## SiSSe, P on the Se site (P_Se) in a sheet, substitution level 1/12
PBE+D3(BJ) results
remark: doubtful: it includes the strain energy of another functional's geometry
substitutional energy: 1.56 eV

## tantalum vanadium oxide (Ta3VO10) [No. 38], Hf on the Ta site (Hf_Ta) (site 3 of 3), substitution level 1/9
DFT (PBE) results
remark: doubtful: it includes the strain energy of another functional's geometry
substitutional energy: 0.47 eV

## ordered Si0.75Ge0.25C [No. 215], Sb on the Ge site (Sb_Ge), substitution level 1/4
DFT (PBEsol) results
remark: doubtful: it includes the strain energy of another functional's geometry
substitutional energy: 2.84 eV

## potassium zirconium oxide (K2ZrO3) [No. 62], Ca on the K site (Ca_K), substitution level 1/8
SCAN results
remark: doubtful: it includes the strain energy of another functional's geometry
substitutional energy: -0.04 eV

## hafnium telluride (HfTe2) [No. 164], Ti on the Hf site (Ti_Hf), substitution level 1/9
DFT-LDA results
remark: doubtful: it includes the strain energy of another functional's geometry
substitutional energy: 0.36 eV

## TiSiC2 [No. 186], As on the C site (As_C) (next to 1 Si and 3 Ti), substitution level 1/16
DFT (PBEsol) results
remark: doubtful: it includes the strain energy of another functional's geometry
substitutional energy: 2.32 eV

## ordered In0.5Ga0.5N [No. 115], Pb on the In site (Pb_In), at a (001) biaxial strain of -0.5% (ordered structure's axes), site fraction 1/8
DFT (PBEsol) results
substitutional energy: 2.12 eV

## Ta4W2CN5 [Pm], S substituting for N (site 5 of 5), 1 in 10
r2SCAN meta-GGA results
substitutional energy: 2.97 eV

## B20 CoSi, Zn on the Co site (Zn_Co), substitution level 1/16
revPBE results
remark: doubtful: it includes the strain energy of another functional's geometry
substitutional energy: 2.28 eV

## PtHgIn [P3m1], Si substituting for In (site 3 of 3), 1 in 12
DFT (PBEsol) results
substitutional energy: 0.17 eV

## intermetallic TiMo [No. 221], Ta on the Mo site (Ta_Mo), substitution level 1/16
DFT (PBEsol) results
substitutional energy: 0.25 eV

## WC-type NbN, C on the N site (C_N), 1-in-27 doping, with -0.5% equibiaxial strain parallel to (0001)
r2SCAN meta-GGA results
substitutional energy: 1.81 eV